With r²SCAN, we obtain for Ga$_{2}$Zn$_{2}$Ag$_{2}$Mg (C2/m) a Fermi-level DOS projected onto Ag 4d orbitals (per eV per Ag atom) of 0.051, a Fermi-level DOS projected onto Zn 3d orbitals (per eV per Zn atom) of 0.005, a Fermi-level DOS projected onto Ga 4s orbitals (per eV per Ga atom) of 0.091 and a Fermi-level DOS projected onto Ga 4p orbitals (per eV per Ga atom) of 0.39.

With r²SCAN, we obtain for ZnMgBa$_{2}$ (P4/mmm) a Fermi-level DOS projected onto Ba 5d orbitals (per eV per Ba atom) of 0.92 and a Fermi-level DOS projected onto Zn 3d orbitals (per eV per Zn atom) of 0.005.

Calculations on AlPtRhNi (I$\bar{4}$m2) with r²SCAN yield a Fermi-level DOS projected onto Ni 3d orbitals (per eV per Ni atom) of 1.04, a Fermi-level DOS projected onto Rh 4d orbitals (per eV per Rh atom) of 0.63, a Fermi-level DOS projected onto Pt 5d orbitals (per eV per Pt atom) of 0.30 and a Fermi-level DOS projected onto Al 3p orbitals (per eV per Al atom) of 0.17.

With r²SCAN, we obtain for Y5Ir19Si12 (P-62m) a Fermi-level DOS projected onto Y 4d orbitals (per eV per Y atom) of 0.32, a Fermi-level DOS projected onto Ir 5d orbitals (per eV per Ir atom) of 0.23 and a Fermi-level DOS projected onto Si 3p orbitals (per eV per Si atom) of 0.15.

With r²SCAN, we obtain for V2Fe4Al3 (P-3m1) a Fermi-level DOS projected onto V 3d orbitals (per eV per V atom) of 0.65, a Fermi-level DOS projected onto Fe 3d orbitals (per eV per Fe atom) of 0.52 and a Fermi-level DOS projected onto Al 3p orbitals (per eV per Al atom) of 0.15.

With r²SCAN, we obtain for Nb$_{3}$S$_{4}$ (C2/m) a Fermi-level DOS projected onto Nb 4d orbitals (per eV per Nb atom) of 0.30 and a Fermi-level DOS projected onto S 3p orbitals (per eV per S atom) of 0.047.

With r²SCAN, we obtain for GaAg$_{2}$SrGe (Imm2) a Fermi-level DOS projected onto Sr 4d orbitals (per eV per Sr atom) of 0.53, a Fermi-level DOS projected onto Ag 4d orbitals (per eV per Ag atom) of 0.047, a Fermi-level DOS projected onto Ga 4s orbitals (per eV per Ga atom) of 0.064, a Fermi-level DOS projected onto Ga 4p orbitals (per eV per Ga atom) of 0.29, a Fermi-level DOS projected onto Ge 4s orbitals (per eV per Ge atom) of 0.036 and a Fermi-level DOS projected onto Ge 4p orbitals (per eV per Ge atom) of 0.39.

With r²SCAN, we obtain for YAuGa (P63/mmc) a Fermi-level DOS projected onto Y 4d orbitals (per eV per Y atom) of 0.58, a Fermi-level DOS projected onto Au 5d orbitals (per eV per Au atom) of 0.096, a Fermi-level DOS projected onto Ga 4s orbitals (per eV per Ga atom) of 0.010 and a Fermi-level DOS projected onto Ga 4p orbitals (per eV per Ga atom) of 0.42.

Calculations on RhLa$_{4}$Te$_{2}$Se (P2/m) with r2SCAN+rVV10 yield a Fermi-level DOS projected onto La 5d orbitals (per eV per La atom) of 1.02, a Fermi-level DOS projected onto La 4f orbitals (per eV per La atom) of 0.10, a Fermi-level DOS projected onto Rh 4d orbitals (per eV per Rh atom) of 0.26, a Fermi-level DOS projected onto Te 5s orbitals (per eV per Te atom) of 0.008, a Fermi-level DOS projected onto Te 5p orbitals (per eV per Te atom) of 0.087 and a Fermi-level DOS projected onto Se 4p orbitals (per eV per Se atom) of 0.059.

With r²SCAN, we obtain for CaNiCu (Imma) a Fermi-level DOS projected onto Ca 3d orbitals (per eV per Ca atom) of 0.19, a Fermi-level DOS projected onto Ni 3d orbitals (per eV per Ni atom) of 0.30 and a Fermi-level DOS projected onto Cu 3d orbitals (per eV per Cu atom) of 0.062.

With r²SCAN, we obtain for Al$_{3}$Ga$_{2}$Ca$_{3}$ (P6$_{3}$/mmc) a Fermi-level DOS projected onto Ca 3d orbitals (per eV per Ca atom) of 0.30, a Fermi-level DOS projected onto Ga 4s orbitals (per eV per Ga atom) of 0.039, a Fermi-level DOS projected onto Ga 4p orbitals (per eV per Ga atom) of 0.42 and a Fermi-level DOS projected onto Al 3p orbitals (per eV per Al atom) of 0.24.

Calculations on Ni$_{4}$TaB$_{2}$ (Cmmm) with r²SCAN yield a Fermi-level DOS projected onto Ta 5d orbitals (per eV per Ta atom) of 0.80, a Fermi-level DOS projected onto Ni 3d orbitals (per eV per Ni atom) of 0.87 and a Fermi-level DOS projected onto B 2p orbitals (per eV per B atom) of 0.19.